{"compound": "perovskite SrTiO₃ with 1 Al_Ti and 1 Nb_Ti substitutions in 8 formula units", "system": "cell relaxed to zero stress, most favorable configuration found, in space group Pm, pseudocubic coordinate system with a ≤ b ≤ c", "method": "PBEsol on r²SCAN+rVV10 geometries", "remark": "not checked against measurements", "mean Born effective charge of Nb along a [e]": 8.17, "mean Born effective charge of Nb along b [e]": 8.18, "mean Born effective charge of Nb along c [e]": 6.26, "mean Born effective charge of Al along a [e]": 4.08, "mean Born effective charge of Al along b [e]": 4.08, "mean Born effective charge of Al along c [e]": 4.06}
{"compound": "amorphous ZrO2", "system": "reaction Zr-O + H2 → Zr-H + H-O of one molecule with one Zr-O bond, at one 2.01 Å bond picked for a low transition state, with the attacked Zr bonded to 7 O, and the leaving O to 2 Zr at an angle of 150° to the bond", "method": "PBE0-D3(BJ) on r²SCAN+rVV10 geometries", "remark": "the same calculation in r2SCAN+rVV10 missed its lab check on reaction energies; a learned potential made the glass; other bonds change too; the search is unsure in glasses with a metal; the attacked bond doesn't fully break", "reaction energy (from the free gas and the empty glass, negative if favourable) [eV]": 0.27}
{"compound": "H-passivated Ge(110) (one H per top-layer Ge)", "system": "recoil ejection of GeH from the surface, GeH recoiling as a unit along the outward normal, bound to the surface by 3 Ge–Ge bonds, its Ge initially 1.26 Å below the uppermost atom, 1.36 nm² supercell at 0 K", "method": "HSE06 on r²SCAN geometries", "remark": "the same calculation in r2SCAN missed its lab check on differences between elements' cohesive energies", "frozen-atom removal energy (to take neutral GeH far away with every atom frozen) [eV]": 6.17}
{"compound": "dissociative electron ionisation of isolated AsH₂(SiH₃) to AsH(SiH₃)⁺ + H + 2e⁻ (cation rearranged)", "method": "r²SCAN-D4//ωB97X-D3(BJ)", "remark": "not checked against measurements", "thermochemical threshold energy at 0 K [eV]": 11.16}
{"compound": "aqueous Si–Si oxidation with HO₂⁻ as the oxidant at the SiH₂-Si edge unit of a Si(100) cluster model (ten-atom Si cage, dangling bonds saturated with hydrogen)", "system": "3 additional explicit water molecules, 1 M etchant, stepwise oxidation", "method": "PBE0-D3(BJ)/SMD//B3LYP-D4", "remark": "this method missed its lab check; the change with temperature is unreliable", "log10 of the Eyring rate per bond in s⁻¹ (80 °C, 1 mol/L of etchant)": 5.3}
{"compound": "Cp-covered Al-terminated Al₃Ti(110)", "system": "surface cell area 1.4 nm²", "method": "rev-vdW-DF2", "remark": "lies above a mixture of thinner and denser layers in rev-vdW-DF2", "work function (5.0 per nm²) [eV]": 4.03, "mean Bader charge per adsorbate (5.0 per nm²) [e]": -0.79}
{"compound": "antipolar Pbca phase of Hf₀.₅Zr₀.₅O₂ with Y and Ta substituted on 6.25% and 6.25% of the cation sites, respectively", "system": "fully relaxed, single Hf₁₄Zr₁₄Y₂Ta₂O₆₄ SQS", "method": "HSE06 on r²SCAN+rVV10 geometries", "remark": "not checked against measurements", "highest filled level relative to the polar Pca21 phase's (aligned at the anions) [eV]": -0.12, "lowest empty level relative to the polar Pca21 phase's (aligned at the anions) [eV]": -0.12}
{"compound": "CHCNCH* → CHNC* + CH* on Ru(101̄1)", "method": "harmonic transition-state theory on RPBE//rev-vdW-DF2", "log10 of the forward rate constant in s⁻¹ (200 °C)": 6.4, "log10 of the forward rate constant in s⁻¹ (300 °C)": 7.6, "log10 of the forward rate constant in s⁻¹ (400 °C)": 8.5, "log10 of the backward rate constant in s⁻¹ (300 °C, per site at unit coverages)": 0.0}
{"compound": "amorphous Si₃N₄ slab bearing 4.3 NH₂ and 4.3 NH per square nanometer of surface", "system": "etch step (*N)2(*NH)SiF + H2O(g) → (*N)(*NH)SiF(OH) + *NH (H2O breaking the Si-N back bond (to *N)), fourfold-coordinated Si, initially 1.61 Å from F and 1.70/1.78/1.82 Å from its N neighbors, 1.82 Å bond dissociates, 1.16 nm² simulation cell", "method": "HSE06-D3(BJ)//r²SCAN+rVV10", "remark": "its edge-sharing tetrahedra may be unusually reactive; one patch of a glass that a learned potential made; one site of one small amorphous model; the surface is metastable, as it has a lower form", "calculated gap of the thin slab with its surface states (with the products adsorbed) [eV]": 4.69}
{"compound": "Si₄₆N₃₂C₂₆H₂₈ model of a-SiCN:H at 21 at% H", "system": "reaction Si-H + NH3 → Si-NH2 + H2 of one molecule with one Si-H bond, one 1.49 Å bond chosen for a low-energy saddle point, first coordination shell 1 H + 3 N around the attacked Si and 1 Si around the leaving H", "method": "r²SCAN+rVV10", "remark": "this method missed its lab check on reaction energies; the glass is a bond-switching model; this glass's gap and easiest reactions may be those of defects", "free energy of reaction (each gas at 1 bar, with the by-product removed to the gas, 25 °C) [eV]": -0.91, "free energy of reaction (each gas at 1 bar, with the by-product removed to the gas, 400 °C) [eV]": -0.81, "free energy of reaction (each gas at 1 bar, with the by-product removed to the gas, 900 °C) [eV]": -0.73}
{"compound": "amorphous In-Zn oxide (In:Zn = 2:1)", "system": "In atom (with a share of the trapped electrons; neighbours O at 2.14, 2.14, 2.16 and 2.16 Å; nearest metal In at 2.80 Å; 3.5 Å from the defect) at interstitial H (charge -1; as a hydroxyl; nearest metals In at 2.5 Å, In at 2.8 Å, In at 2.8 Å, In at 3.1 Å and In at 3.4 Å)", "method": "r2SCAN meta-GGA", "remark": "not checked against measurements; a learned potential made the glass; metals trap two of the electrons, and in HSE06 such forms are almost never as stable as charge +1; includes a lasting rearrangement of the glass; without the cell's charged background, about 0.2 eV higher per unit of positive charge; with the core hole its sign may differ", "initial-state In 1s binding-energy shift (relative to its element's mean in the defect-free film) [eV]": -0.03, "initial-state In 1s binding-energy shift (relative to the same atom without the defect) [eV]": 0.49}
{"compound": "LiPt", "space_group": "P-6m2", "method": "TASK", "remark": "not checked against measurements", "ballistic conductance per area (across the (0001) plane) [×10¹⁵ S/m²]": 0.219, "ballistic conductance per area (across the (10-10) plane) [×10¹⁵ S/m²]": 0.915, "ballistic conductance per area (across the (11-20) plane) [×10¹⁵ S/m²]": 0.961, "ballistic conductance per area (across the (10-11) plane) [×10¹⁵ S/m²]": 0.813, "ballistic conductance per area (mean over all planes) [×10¹⁵ S/m²]": 0.774}
{"compound": "normal O site near the interface of an amorphous SiO₂ film on amorphous InGaZnO₄", "system": "3.3 Å into the amorphous InGaZnO4 from interface 1, total charge +1, reaction: O-H → H on another O, sought towards the channel's middle", "method": "r2SCAN meta-GGA", "remark": "one path at one site in one model; the products have a lower arrangement; only H's modes are counted; not checked against measurements", "zero-point correction to the forward barrier (with hydrogen) [eV]": -0.149, "zero-point correction to the forward barrier (with deuterium) [eV]": -0.106, "zero-point correction to the reverse barrier (with hydrogen) [eV]": -0.145, "zero-point correction to the reverse barrier (with deuterium) [eV]": -0.102, "zero-point correction to the reaction energy (with hydrogen) [eV]": -0.005, "zero-point correction to the reaction energy (with deuterium) [eV]": -0.003}
{"compound": "gaseous Ti(OMe)2", "system": "name: dimethoxotitanium", "method": "ωB97M-V//ωB97X-D3(BJ)", "Ti 4s share of the orbital emptied by vertical ionization [%]": 52, "Ti 3d share of the orbital emptied by vertical ionization [%]": 45, "root-mean-square radius of the orbital emptied by vertical ionization [Å]": 1.6}
{"compound": "aqueous conversion of [TiO(C2H4O2)(H2O)4]²⁺ (distorted octahedral, singlet, ligand bound by 1 carboxyl O, protonated at carboxyl O) to [Ti(C2H4O2)(OH)2(H2O)3]²⁺ (octahedral, singlet, ligand bound by 1 carboxyl O, protonated at carboxyl O)", "system": "balanced by liquid water; ligand, in any protonation state: acetate", "method": "r²SCAN-D4/SMD//B3LYP-D4 with no outer waters", "remark": "not checked against measurements", "standard Gibbs energy change at 25 °C [kJ/mol]": -2.7}
{"compound": "an O vacancy near the interface of amorphous HfO2 on amorphous InGaZn4O7", "system": "1.8 Å into the amorphous HfO2 from interface 1, at a site bonded to 3 Hf", "method": "HISS", "remark": "one site in one model; shallow levels aren't counted; the defect moves or rebonds away from this site; a lower structure may be missing", "stable charge across the gap of amorphous InGaZn4O7 [e]": 2}
{"compound": "amorphous indium gallium zinc oxide with an atomic ratio of In:Ga:Zn = 3:1:1", "system": "H atom (neighbours In at 1.77 Å (which has 4 O), Ga at 2.02 Å (4 O); nearest O at 2.36 and 2.60 Å) at an O vacancy holding two H (charge +1; as two H on metals; the missing O was bonded to 1 In and 3 Zn; nearest metals Zn at 2.0 Å, Zn at 2.1 Å, In at 2.2 Å, Zn at 2.8 Å and Zn at 3.3 Å)", "method": "LAK on r²SCAN geometries", "remark": "a learned potential made the glass; the structure isn't a minimum in HSE06; this form is never the stable one in HSE06", "net s spin on the atom (in its PAW sphere) [electrons]": 0.035}
{"compound": "peroxide O-O bond arising from self-trapping of holes (net charge +2) in amorphous In-Ga-Zn-O with [In]:[Ga]:[Zn] = 2:1:2", "system": "on atoms within a few Å of an O site at the top of the valence band, originally bonded to Zn at 1.97 Å, Zn at 2.01 Å, In at 2.12 Å, In at 2.15 Å, Fermi level at the conduction band minimum, against the perfect film", "method": "HSE06 hybrid DFT", "remark": "a learned potential made the glass; not checked against measurements, and a related check on crystals missed; one site in one model", "formation energy (charge +2) [eV]": 3.65}
{"compound": "Ru(0001)/a-Al₂O₃/Ru(0001)", "system": "mean line of the regular O atoms 3 to 5.5 Å from the metal in the amorphous Al2O3 in a stack", "method": "LAK ΔSCF on r²SCAN geometries", "remark": "one small model of the interface; the stack has a lower, rebuilt form; the oxide's binding energies are probably too high", "core-level O 1s binding energy (from the Fermi level, calibrated to one measured line) [eV]": 531.41}
{"compound": "α-cristobalite SiO2(101) with 4.9 single silanols per nm²", "system": "C atom (in C7H12HfNS; bonded to 3 H and N; one of 2 alike) of the adsorbed product of the step O-Hf(C5H5)(NMe2)2* + H2S → O-Hf(C5H5)(NMe2)(SH)* + HNMe2 (earlier: HfCp(NMe2)3 binds at O-H and loses NMe2 as HNMe2), coverage 0.61 per nm²", "method": "PBEsol ΔSCF on r²SCAN+rVV10 geometries", "remark": "its lab check passed, but had no case like this; the product may have lower forms", "core-level C 1s binding energy (from the vacuum level of the adsorbate-free surface, calibrated to one measured line) [eV]": 291.00}
{"compound": "non-crystalline HfO₂ layer over a non-crystalline In₃GaZn₂O₈ underlayer", "system": "O atom (bonded to 3 Hf at 2.04 to 2.16 Å; 6.0 Å into the amorphous HfO2 from the interface) in a stack", "method": "HSE06 hybrid DFT", "remark": "one small model of the interface", "intrinsic-atomic-orbital (IAO) charge of O (ground state) [e]": -0.77}
{"compound": "rutile TiO₂", "system": "(110) film strained 50% of the way to the lattice of SnO2, space group Ima2, the ideal rutile cell's axes a ≤ b, single domain at 0 K and fixed strain", "method": "DFT-LDA", "remark": "the same calculation in r2SCAN+rVV10 missed its lab check; the cell is polar, so this may be a frozen ferroelectric's response; its symmetry isn't settled; undoped rutile TiO2 comes out much too soft", "mean static permittivity": 180, "static permittivity normal to the film": 64.9, "static permittivity along a": 154, "static permittivity along b": 154, "static permittivity along c": 231}
{"compound": "the gas-phase reaction BiF3 + H2O → BiF2(OH) + HF", "method": "CCSD(T)//PBE0-D3(BJ)", "remark": "not checked against measurements; the saddle lies below the separated products; the barrier from the reactants' complex may be much higher", "activation enthalpy at 298 K (one step, from separated reactants) [kJ/mol]": 8.8}
{"compound": "one F atom replacing one O atom in amorphous Ga-Zn oxide (Ga:Zn atomic ratio 1:5)", "system": "on a threefold O site with Ga (1.82, 1.84 Å) and Zn (1.98 Å) neighbors in the defect-free host, Fermi energy at the conduction band edge, with respect to ½F₂ and ½O₂", "method": "r2SCAN meta-GGA", "remark": "a learned potential made the glass; not checked against measurements; one site in one model", "formation energy (charge +1) [eV]": -0.49}
{"compound": "TiN", "space_group": "Fm-3m", "system": "(7 -1 1) surface, unreconstructed, vicinal to (100), second lowest-energy edge termination in PBEsol at midway chemical potentials, whose least coordinated atom is Ti with 3 neighbours, with 0.5 fewer N atoms per period than the crystal and its terraces would have", "method": "r²SCAN+rVV10 on rescaled PBEsol geometries", "remark": "not checked against measurements; run without spin, though a magnetic state lies lower", "work function [eV]": 3.23}
{"compound": "5-layer WS₂ slab with the stacking sequence AbA-BcB-AbA-CaC-AbA", "system": "stacking order: bottom → top, anions: uppercase", "method": "DFT-LDA", "remark": "not checked against measurements", "valence band maximum relative to the vacuum above [eV]": -5.261, "conduction band minimum relative to the vacuum above [eV]": -4.322}
{"compound": "a-InZnO (In:Zn = 1:1)", "system": "Zn atom (bonded to 4 O; 2.42 Å from the defect) at interstitial H (charge -1; as H on metal; nearest metals Zn at 1.6 Å, In at 1.9 Å, Zn at 2.4 Å, Zn at 2.7 Å and In at 2.8 Å)", "method": "r2SCAN meta-GGA", "remark": "such values missed their lab check; a learned potential made the glass; usually not the lowest form at this charge", "quadrupole coupling C_Q of ⁶⁷Zn [MHz]": 26.8, "field-gradient asymmetry η": 0.64}
{"compound": "gaseous PdO2⁻", "system": "doublet, anion of: palladium dioxide", "method": "ωB97X-D3(BJ)", "remark": "a ground state's spin is unsure", "zero-point energy [eV]": 0.092}
{"compound": "the reaction AlBrCl3* → AlBrCl2* + Cl* on Al-terminated γ-TiAl(110)", "method": "harmonic transition-state theory on rev-vdW-DF2", "remark": "this method missed its lab check on barriers; DFT didn't follow the whole path", "log10 of the forward rate constant in s⁻¹ (200 °C)": 2.5, "log10 of the forward rate constant in s⁻¹ (300 °C)": 4.3, "log10 of the forward rate constant in s⁻¹ (400 °C)": 5.6, "log10 of the backward rate constant in s⁻¹ (300 °C, per site at unit coverages)": 1.5}
{"compound": "monolayer of MoS2", "system": "one impact of a neutral 35 eV Ar atom, incident along the normal, aimed at a point 0.1 Å from the middle of the widest gap between the top atoms, on a line that passes 1.73 Å from S at the top and 1.87 Å from S at the top, slab at 0 K, depths below the host's highest atom, negative above it", "method": "r²SCAN molecular dynamics", "remark": "one trajectory, not a mean", "gain in potential energy (at 345 fs) [eV]": 10.65}
{"compound": "anosovite-type Ta₃N₅", "system": "Ni_Ta defect, 8f site, 6-fold N coordination, ⟨d⟩ = 2.09 Å", "method": "r²SCAN with HSE06 band edges + a hydrogenic model with r²SCAN's band mass", "remark": "less sure for a partly filled d or f shell; this method missed its lab check", "transition level above valence band (0/-1) [eV]": 0.01, "transition level below conduction band (0/-1) [eV]": 2.27}
{"compound": "HfO₂(1̄11) (monoclinic, hydroxylated, 2.3 terminal OH nm⁻² + 2.3 bridging OH nm⁻²)", "system": "C atom (in C2F3O2; bonded to 3 F and C) of the adsorbed product of the step OH* + CF3COOH → O2CCF3* + H2O, 0.76 nm⁻² coverage", "method": "PBEsol ΔSCF on r²SCAN+rVV10 geometries", "remark": "not checked against measurements; the product may have lower forms", "core-level C 1s binding-energy shift (relative to C bonded to 3 F and C in gaseous CF3COOH) [eV]": -1.55}